cubic SnGe$_{9}$Si$_{6}$ [F$\bar{4}$3m]
functional: r²SCAN
E$_{b}$ (hydrogenic donor): 12.5 meV
effective donor Bohr radius a$_{D}$: 40.4 angstrom
static dielectric constant for point-charge screening: 14.3